Calculated properties

| formula | case | theory | remark | overall activation energy (no ZPE) [eV] |
|---|---|---|---|---|
| O migration (inward) at Mo3Si(110) (Si termination) | the most weakly bound atom of an adsorbed layer of 10.3 O atoms/nm² (7 per cell), with the others left on the surface, from its most stable site on the surface to that up to 2.15 Å deep | BEEF-vdW on rescaled rev-vdW-DF2 geometries | not checked against measurements | 2.10 |
| migration of the F atom from a deeper site toward the Si-terminated (011) surface of IrSi | axes b < a < c, 1.3 F atoms/nm², from its most stable site 2.15 to 4.3 Å deep to that up to 2.15 Å deep | BEEF-vdW on rescaled rev-vdW-DF2 geometries | not checked against measurements; a whole plane shifted sideways, so it may depend on the slab's size | 0.45 |